DFT results

crystal & system & functional & remark & log10(k/s⁻¹) at 400 °C & log10(k/s⁻¹) at 600 °C & log10(k/s⁻¹) at 800 °C & log10(k/s⁻¹) at 1000 °C \\
\hline
Si(001)-(2×1) with no spectator adsorbates around the reaction site & reaction SiH2Cl* → SiH2* + Cl* (decomposition of an adsorbed fragment; the group's Cl moves to a surface Si atom that is three or more bonds from its site, and its Si atom bonds to a surface Si atom that is two bonds from its site) at the two atoms of one dimer (Si-SiH2Cl and Si-Cl), 2.36 nm² cell & transition-state theory on rev-vdW-DF2//r2SCAN+rVV10 & r2SCAN+rVV10 missed its lab check on barriers; a state with two lone dangling bonds may have a lower, spin-polarized form & 7.7 & 8.6 & 9.2 & 9.6 \\